Computed values

[MS-PBEl] dinickel germanide in P6₃/mmc, #194: density of states within about 0.4 eV of the Fermi level = 0.564 states/eV per atom
[PBEsol] (101̄0)-oriented GaHf₆Sb₂ surface in P6̄2m, #189, 13.0 Å film: work function = 3.91 eV